Calculated properties

With transition-state theory on rev-vdW-DF2//r2SCAN+rVV10 (no better than guessing on published processes), we obtain for the initial uptake of bis(ethylcyclopentadienyl)ruthenium after the inhibitor 3-hexyne (100 Pa; a full layer wherever it stays) on bare Ru(0001) versus hydroxylated monoclinic ZrO2(-111), with 4.5 bridging OH per nm² (precursor at 10 Pa) (remark: this method missed its lab check on sticking probabilities; first steps on ideal surfaces, not a film's selectivity; this approach missed its lab check on selectivity; uptake on Ru(0001) is rough; uptake on ZrO2 is rough) a log10 of the Ru(0001)/ZrO2 uptake rate ratio at 150 °C of -2.9, a log10 of the Ru(0001)/ZrO2 uptake rate ratio at 250 °C of -2.3 and a log10 of the Ru(0001)/ZrO2 uptake rate ratio at 350 °C of -1.9.